Computed values

Crystal & System & Theory & Remark & Result \\
\hline
WZ Ga$_{0.67}$Sc$_{0.33}$N(0001) between W-terminated WN(0001) plates with no voltage across them & 8 cation planes thick, ordered alloy with zigzag chains of the rarer cation, NiAs-type WN strained to fit the film, single domain, at the interface that the polarization points away from & r2SCAN+rVV10 & not checked against measurements; an interface reacted & areal density of contacts from the film's N to the electrode's W 31.7 per nm²; shortest length of contacts from the film's N to the electrode's W 2.03 Å; mean length of contacts from the film's N to the electrode's W 2.09 Å; areal density of contacts from the film's Ga to the electrode's W 21.1 per nm²; shortest length of contacts from the film's Ga to the electrode's W 2.64 Å; mean length of contacts from the film's Ga to the electrode's W 2.99 Å \\
W(110)/w-Al$_{0.67}$Sc$_{0.33}$N(0001)/W(110) capacitor in short circuit & 8 cation planes thick, ordered alloy with zigzag chains of the rarer cation, bcc W strained to fit the film, abrupt single-domain model, with 1/3 N added for each outermost cation at its top interface, polarized toward the top interface, at the interface that the polarization points away from & r2SCAN+rVV10 & not checked against measurements & areal density of contacts from the film's N to the electrode's W 18.1 per nm²; shortest length of contacts from the film's N to the electrode's W 2.05 Å; mean length of contacts from the film's N to the electrode's W 2.31 Å; areal density of contacts from the film's Al to the electrode's W 18.1 per nm²; shortest length of contacts from the film's Al to the electrode's W 2.68 Å; mean length of contacts from the film's Al to the electrode's W 3.05 Å \\